- Cs₂KHSe₂O₈ (space group C2/m): vdW-DF-cx volume 17.7 Å³ per atom
- cesium magnesium indium arsenide CsMgInAs₂ (space group C2/m), (010) slab, 4.4 Å thick: MS0 ionization potential 4.09 eV
- intermetallic ScRu₂Ga₂ (space group P4/mbm), point defect Vac_Sc[0], 30-atom host supercell, chemical potentials taken from the elemental phases: r2SCAN+SOC (remark: doubtful: it includes the strain energy of another functional's geometry) defect formation energy 0.46 eV
- Ti2SbTe2 (space group R-3m): HSE06+D3(BJ) density of states within about 0.4 eV of the Fermi level 0.513 states/eV per atom
- Sr2Au3Sn4Ge (space group C222), Cu substituting for Au (5-fold site), 1 in 9: DFT-r2SCAN lattice constant a 6.670 Å, lattice constant b 6.699 Å, lattice constant c 11.25 Å, mean distance from the doped site to its 5 nearest neighbours 2.646 Å, change in volume per atom -1.215 %
- ordered GeSe₀.₅Te₀.₅ (space group Pmc2₁), nanosheet, 1-layer: rev-vdW-DF2 energy of formation -0.01 eV per atom
- ordered W₀.₅Mo₁.₅N (space group P-4m2): DFT-r2SCAN lattice constant a 4.258 Å, lattice constant c 7.932 Å
- TiAl3-type Pd₃In (space group I4/mmm): optB88-vdW (remark: doubtful: the average over energy may be far from the value at the Fermi level itself, and can even change the other way) density of states within about 0.4 eV of the Fermi level 0.518 states/eV per atom
- Ga₂AlNAs₂ (space group Cm): DFT-r2SCAN shortest distance between two atoms 1.878 Å
- palladium phosphide Pd₂P (space group Fm-3m): DFT-PBEsol bulk modulus 183 GPa
- intermetallic Mg₂RuGa (space group P6₃/mmc), (10-10) slab, 11.2 Å thick: r2SCAN+SOC density of states within about 0.2 eV of the Fermi level 0.625 states/eV per atom
- intermetallic Y₂Au₂Bi (space group P4/mbm), (101) slab, 10.3 Å thick: DFT-r2SCAN surface energy 1.02 J/m²
- intermetallic Ta₂WCu, slab model of the (110) surface, thickness ≈ 9 Å: DFT (LDA) density of states within about 0.2 eV of the Fermi level 0.811 states/eV per atom
- Pt₂PTe₃ (space group P-3m1): MACE-MPA-0 (machine-learned potential) energy of formation -0.32 eV per atom
- intermetallic Nb₁₅In (space group Pm-3m), point defect Vac_Nb[0] (site 2 of 4), periodic cell with 32 atoms: SOGGA density of states within about 0.4 eV of the Fermi level 1.118 states/eV per atom
- Y₆As₂Sb₃Bi (space group P-1), point defect Ge_Sb (site 2 of 2), sublattice concentration 1/12: DFT-r2SCAN lattice constant a 4.298 Å, lattice constant b 8.631 Å, lattice constant c 9.622 Å, mean distance from the doped site to its 6 nearest neighbours 2.981 Å, change in volume per atom -0.586 %
- intermetallic Ti₄FeRh (space group P4/mmm): r2SCAN+rVV10 density of states within about 0.2 eV of the Fermi level 0.754 states/eV per atom
- intermetallic RhCo₃Ni₂Al₆ (space group C2/m), (001) slab, 6.1 Å thick: DFT-HSE06 density of states within about 0.2 eV of the Fermi level 0.216 states/eV per atom, spin polarisation near the Fermi level 35.99 %, largest spin moment on one atom 1.615 μB
- lead tin selenide Pb₆SnSe₇ (space group C2/m), point defect Pb_Se[0] (site 2 of 4), 42-atom host supercell, chemical potentials taken from the elemental phases: DFT-PBEsol defect formation energy 2.73 eV
- BeZnSe2, (010) film, about 8 Å thick ({110} on the underlying cubic axes): DFT-HSE06 calculated band gap 3.52 eV
- NiAs-type cobalt monoantimonide (space group P6₃/mmc), (11-20) slab, 7.6 Å thick: PBEsol+DMFT calculated band gap 0.00 eV
- intermetallic Sr₃Sn₅ (space group Cmcm), point defect Ga_Sn (11-fold site), sublattice concentration 1/20: optB88-vdW (remark: doubtful: it includes the strain energy of another functional's geometry) substitution energy 0.14 eV
- intermetallic HfPt₆Cu (space group P4/mmm), point defect Hᵢ[0], 32-atom host supercell, chemical potentials taken from the elemental phases: DFT-PBEsol defect formation energy 0.07 eV
- Sr₃LaTa₂Fe₂O₁₂ (space group P1): DFT-r2SCAN (remark: doubtful: two programs disagree under PBEsol) density of states within about 0.4 eV of the Fermi level 0.159 states/eV per atom, spin polarisation near the Fermi level -100 %
- intermetallic La₃Pd₂Sn₄ (space group C2/m): DFT-r2SCAN energy of formation -0.91 eV per atom
- Fe2CoPt3 (space group Cmmm), (010) surface, 5.7 Å film: DFT-r2SCAN surface energy 2.25 J/m²
- intermetallic YScAg₄ (space group Cmmm), (100) slab, 5.1 Å thick: r2SCAN+rVV10 work function 3.64 eV
- Co4PdAl5 (space group P4/mmm): DFT-PBEsol lattice constant a 2.808 Å, lattice constant c 15.00 Å, density 6.698 g/cm³, mean distance to the nearest neighbour 2.469 Å, shortest distance between two atoms 2.441 Å
- ordered Hf₁.₅Zr₀.₅Mn (space group P4/mmm), point defect Mn_Hf[0] (14-fold site), 24-atom host supercell, chemical potentials taken from the elemental phases: DFT-r2SCAN (remark: doubtful) defect formation energy 0.41 eV
- NiC₄N₂H₈O₄ (space group C2/m), nanosheet, 1-layer: HSEsol mean electron mass 2.81 electron masses
- lanthanum zirconium germanide LaZrGe (space group P4/nmm), point defect Zrᵢ[0], periodic cell with 24 atoms: vdW-DF3-opt2 density of states within about 0.4 eV of the Fermi level 1.023 states/eV per atom
- intermetallic Ir₃Cu₄Al₃ (space group P-1), point defect Zn_Cu (next to 4 Al, 4 Cu and 3 Ir), sublattice concentration 1/12: PET-OMat-S (machine-learned potential) substitution energy -0.11 eV